DFT results

RPBE//rev-vdW-DF2 run on reaction [CH3][N]1[SiH2]2[N]([CH3])[C]12[CH3]* → [CH3][N]1[SiH]2[N]([CH3])[C]12[CH3]* + H* on Ni/Si-terminated NiSi(010) (axes b < a < c) (remark: not checked against measurements; a bond is so stretched that an adsorbate may be little more than its pieces; a pose with a barely broken bond is lower) finished: energy of reaction with all species adsorbed separately = -0.46 eV
HSE06-D3(BJ)//r2SCAN+rVV10 run on bare MgO(100), reaction Mg* + 2 HCl(g) + PEt3(g) → Mg vacancy holding 2 H + MgCl2(PEt3)(g) at a top Mg atom (originally bonded to 5 O), 1.41 nm² cell (remark: not checked against measurements) finished: net reaction energy per atom removed = -0.07 eV
DD-PBE0 on HSE06 geometries run on alpha-alumina, Cu–Ca complex (Cu_i–Ca_Al), charge +2, spin 1, about C1 symmetry, nucleus: O with 4 Al at 1.90 to 2.13 Å and 1 Cu at 1.92 Å, 1.92 Å from the atom with the most spin finished: a_iso(¹⁷O) = -20.9 MHz, axial component of the ¹⁷O hyperfine tensor, (A∥ − A_iso)/2 = -14.9 MHz, N↑ − N↓ in the atom's Voronoi cell = 0.154 electrons
r2SCAN on HSE06 geometries run on β-gallium oxide (C2/m), Zr–Zn complex (Zr_Ga–Zn_Ga), charge +1, spin 1/2, on the Ga site with 4 O at a mean 1.84 Å and the Ga site with 6 O at a mean 2.00 Å, about C1 symmetry, nucleus: O with 2 Ga at 1.90 to 2.02 Å and 1 Zn at 1.98 Å, with the most spin (remark: in a test radical the isotropic part was over 25% off the all-electron value) finished: a_iso(¹⁷O) = -98.0 MHz, axial component of the ¹⁷O hyperfine tensor, (A∥ − A_iso)/2 = -95.3 MHz
PBEsol ΔSCF on r2SCAN geometries run on orthorhombic Hf0.5Zr0.5O2 between W(001) electrodes, O atom (bonded to 1 Hf at 2.06 Å, 2 Zr at 2.20 to 2.21 Å and 1 La at 2.59 Å; bonded to the added La; 3.7 Å into the orthorhombic Hf0.5Zr0.5O2 from the electrode's outer plane that the polarization points towards) at La on Hf's site (2.4 Å into the orthorhombic Hf0.5Zr0.5O2 from the electrode's outer plane that the polarization points towards) in a stack (remark: atoms' shifts narrowly missed their lab check; one small model of the interface) finished: O 1s core-level shift relative to the same atom in the defect-free structure = -0.22 eV, O 1s binding-energy shift excluding final-state screening, vs. the same atom with no defect = -0.26 eV, final-state term of ΔEB(O 1s) relative to the same atom in the defect-free model = 0.04 eV
HSE run on interstitial C near the nitrided SiO2/4H-SiC(11-20) interface, depth 7.3 Å in 4H-SiC (interface 2), coordination 1C+2Si for q = +2, 1C+3Si for q = -2 (remark: one site in one model; this method missed its lab check; includes rebonding) finished: optical transition level for charge +2 → +1 above EV of 4H-SiC = 1.47 eV, E(q = +1, geometry of q = +2) − E(q = +1, relaxed geometry) = 0.59 eV, optical transition level for charge +1 → +2 above EV of 4H-SiC = 0.19 eV, E(q = +2, geometry of q = +1) − E(q = +2, relaxed geometry) = 0.68 eV, ΔQ (+2/+1) = 15.4 amu^½ Å
rev-vdW-DF2 run on uncovered (110) face of molybdenum, band of the symmetric Mo-N stretch of N bonded to two C and two Mo (mixed with the motion of the slab's own bonds; one mode per cell) at the reacting site before the step NMe2* → MeN=CH2* + H* (earlier: NMe2 is adsorbed alone), cell area 1.1 nm² (remark: such values missed their lab check in r2SCAN+rVV10) finished: harmonic wavenumber = 313 1/cm
ωB97M-V/SMD//B3LYP-D4 run on water attack that cleaves the Mo–N bond of the oxidized molybdenum nitride surface model MoO2(OH)-NHMoO2OH in an aqueous medium, hydrolytic cleavage in neat water with 3 additional explicit waters (remark: this method missed its lab check; includes the metal's uptake of water; the metal may hold too few waters; forms with a further bridge, which can be much lower, were left out) finished: reactant-complex free energy at 25 °C, referenced to the free reactants = -22.6 kJ mol⁻¹, ΔG‡ (Mo–N cleavage, 25 °C, vs. separated reactants) = 1.1 kJ mol⁻¹, Gibbs free energy of the product complex relative to the separated reactants at 25 °C = -81.8 kJ mol⁻¹
PBEsol on r2SCAN+rVV10 geometries run on Mn in place of Ti paired with a vacancy of O at the head-to-tail 90° domain wall on (101) in tetragonal PbTiO3, Q = 0 e, positions (0.5, 0.5, 0.5) and (0.5, 0.5, 1) relative to the paraelectric parent cell, defect density 1 per 89 Å² of wall (remark: not checked against measurements) finished: binding energy between defect and domain wall, Eb > 0 for attraction = 0.079 eV, magnitude of the defect energy difference between the two domains = 0.647 eV
r2SCAN+rVV10 on rev-vdW-DF2 geometries run on clean Ru(0001) single-crystal surface, ordered monolayer of the phosphonic acid C7H9O3P (R-PO(OH)2 → RPO3H* + ½ H2, R = benzyl), coverage 3.17 molecules nm⁻², 1 per surface cell (remark: this kind of calculation missed its lab check; such changes were mostly too negative) finished: ΔWF upon coating = -1.98 eV
LDA run on ferroelectric orthorhombic Hf0.5Zr0.5O2 (space group Pca21) with 1.56% of the anion sites occupied by S, stress-free, Hf16Zr16O63S SQS supercell, one configuration (remark: not checked against measurements) finished: BH = 226 GPa, Hill-averaged shear modulus = 111 GPa
r2SCAN+rVV10//rev-vdW-DF2 run on the reaction Rh(CH2CHCH2)3* → Rh(CH2CHCH2)2* + CH2CHCH2* on Rh(211) precovered with 2.2 CH2CHCH2 per nm², 1.78 nm² cell (remark: the same calculation in rev-vdW-DF2 missed its lab check on clean surfaces' barriers; no saddle, as the path falls straight to the products; the slab's lower magnetic state isn't used) finished: maximum energy along the proposed reaction path, relative to the adsorbed reactant = 0.03 eV, maximum energy along the proposed reaction path, relative to the gas-phase reactant = -2.75 eV
PBEsol ΔSCF on HSE06 geometries run on a-Al2O3 on a-In3GaZn2O8, In atom (bonded to 5 O at 2.06 to 2.31 Å and 1 F at 2.27 Å; bonded to the added F; 6.6 Å into the amorphous In3GaZn2O8 from the other interface) at an O vacancy with added 2 F (charge 0; 6.6 Å into the amorphous In3GaZn2O8 from the interface) in a stack (remark: atoms' shifts narrowly missed their lab check; one small model of the interface; includes a wider rearrangement of the stack) finished: In 3d core-level shift relative to the same atom in the defect-free structure = 0.37 eV, In 3d binding-energy shift excluding final-state screening, vs. the same atom with no defect = 0.31 eV, final-state term of ΔEB(In 3d) relative to the same atom in the defect-free model = 0.06 eV
LAK on r2SCAN geometries run on non-crystalline InGaZnO4 formed by cooling at 3 kelvin per picosecond, O atom (bonded to 1 In and 3 Zn; 3.03 Å from the defect) at an O vacancy with one H 3.6 Å away (charge -1; as H on metal; the missing O was bonded to 2 In and 1 Zn; the metals nearest to the vacant site are Zn at 1.4 Å, Ga at 1.5 Å, In at 2.4 Å, Zn at 2.9 Å and Zn at 3.5 Å) (remark: such values missed their lab check; a learned potential made the glass; metals trap two of the electrons, and in HSE06 such forms are almost never as stable as charge +1) finished: C_Q (e²qQ/h) of ¹⁷O = -2.28 MHz
PBEsol on rescaled r2SCAN geometries run on single Ar atom inserted into amorphous WSi2, in one cell, at the highest saddle of the easiest endless path, with nearby atoms W 2.53, Si 2.72, Si 2.76, W 2.78 Å away, without zero-point energy (remark: not checked against measurements; for H in metallic glasses such barriers are mostly above the measured ones; a learned potential made the glass) finished: EP per atom, from Ar gas = 8.18 eV
optB88-vdW on rev-vdW-DF2 geometries run on clean Ni(111) single-crystal surface, ordered monolayer of the thiol C12H10S (R-SH → RS* + ½ H2, R = biphenyl-4-yl) (remark: not checked against measurements; a small difference, which magnifies errors) finished: incremental reaction energy per added molecule (3.21 → 3.85 nm⁻², negative if exothermic) = -2.2 eV, incremental reaction energy per added molecule (3.85 → 4.81 nm⁻², negative if exothermic) = -2.2 eV